Calculated properties

- wurtzite-structure Al0.75Sc0.25N with 6.25% cation-site occupancy by zirconium and 2.08% charge-compensating metal-site vacancies, (0001) film at -2% biaxial strain, one quasi-random Al32Sc12Zr3N48 cell: DFT-PBEsol (remark: not checked against measurements) cell length a 3.218 angstrom, unit-cell parameter c 5.031 angstrom
- amorphous In-Ga-Zn oxide (In:Ga:Zn = 5:1:3), O atom (bonded to 2 In and 2 Zn at 1.92 to 2.31 Å), defect-free, quenched sample 3: LAK on r2SCAN geometries (remark: such values missed their lab check; a learned potential made the glass; the sign means little, as η is near 1) ¹⁷O quadrupole coupling constant (C_Q) -2.83 MHz
- clean Si(001)-2×1, reaction AsH2C(CH3)3(g) → AsHC(CH3)3* + H* (dissociative adsorption) at facing atoms of two dimer rows (bare Si and bare Si), 2.36 nm² cell: RPBE//r2SCAN+rVV10 (remark: not checked against measurements; a state with two lone dangling bonds may have a lower, spin-polarized form) product energy relative to the isolated reactants -1.28 eV
- the reaction Ru(CH2CHCH2)(CH2CCH2)* → Ru(CH2CHCH2)* + CH2CCH2* on Ru(0001): harmonic transition-state theory on rev-vdW-DF2 (remark: this method missed its lab check on barriers) log10(kf/s⁻¹) at 200 °C 8.4, log10(kf/s⁻¹) at 300 °C 9.4, log10(kf/s⁻¹) at 400 °C 10.1, log10 of the reverse reaction rate per site in s⁻¹ at unit coverages and 300 °C 10.1
- AlH(CH3)Cl(ads) on NiAl(110) with Al/Ni termination: rev-vdW-DF2 d(Al–Cl) in the adsorbate 2.28 angstrom, d(Al–H) in the adsorbate 1.88 angstrom
- single ruthenium adatom on W(110) whose surface layer is a quarter Al: r2SCAN+rVV10 (remark: this method missed its lab check on metal adatoms; the added element's arrangement is assumed) E_ads (vs. isolated atom, negative = bound) -6.302 eV
- amorphous InGaZnO4, Zn atom (bonded to 5 O at 1.99 to 2.20 Å), defect-free, quenched sample 6: r2SCAN with semicore states (remark: such values missed their lab check; a learned potential made the glass) ⁶⁷Zn NMR quadrupolar coupling parameter C_Q 14.1 MHz
- interface between bcc molybdenum (110) and fcc iridium (111), listed from the bottom up, matched at 14:15 surface cells, strained by up to 1.1%, each crystal's close-packed rows turned from the last one's by 11°: LAK + Landauer transport (remark: the same calculation in r2SCAN missed its lab check; an idealized interface) specific resistance 1.05 fΩ m², electron reflection coefficient R (mean), bottom Mo side incidence 49.7 %, average electron reflection coefficient, incident from the top Ir 69.3 %, areal Landauer conductance 0.5675 ×10¹⁵ S/m²